With r2SCAN-L, we obtain for strontium nickel niobate (P-3m1) a net magnetization of 0.1 Bohr magnetons per atom.
With DFT-PBEsol, we obtain for MnFe6 (C2/m) (remark: not the ground state; doubtful) a net magnetization of 0.1 Bohr magnetons per atom.
Calculations on the rubidium praseodymium sulfide RbPrS2 (R-3m) (+1.5% equibiaxial strain in (0001)) with PBEsol+U+SOC yield a net magnetization of 0.5 Bohr magnetons per atom.
With DFT-PBEsol, we obtain for intermetallic Mn3Pd4In (I4/mmm) (remark: not the ground state) a net magnetization of 1.6 Bohr magnetons per atom.
With rev-vdW-DF2, we obtain for Sr2NiO2Br2 (I4/mmm) (AFM, alternating (101) planes) a net magnetization of 0.0 Bohr magnetons per atom.
With DFT-PBEsol, we obtain for intermetallic FeCoNi2 (I4/mmm) (+2.4% biaxial strain in (001), no Poisson relaxation) a net magnetization of 1.4 Bohr magnetons per atom.
With DFT-r2SCAN, we obtain for the sodium cobalt fluoride NaCo4F13 (I-4) a net magnetization of 0.0 Bohr magnetons per atom.
Calculations on Ti2Ir2Co2ZnAl (P-4m2) with DFT-PBEsol yield a net magnetization of 0.1 Bohr magnetons per atom.
Calculations on ZrRuMnAl (F-43m) (+0.8% uniaxial strain along [001]) with DFT-PBEsol yield a net magnetization of 0.5 Bohr magnetons per atom.
With r2SCAN+SOC, we obtain for the iron aluminum nitride Fe7AlN2 (P4/mmm) a net magnetization of 1.6 Bohr magnetons per atom.
With HSEsol, we obtain for intermetallic Pt4CoNi5 (P4/mmm) a net magnetization of 0.8 Bohr magnetons per atom.
With DFT-PBEsol, we obtain for FeIr7 (Fm-3m) a net magnetization of 0.0 Bohr magnetons per atom.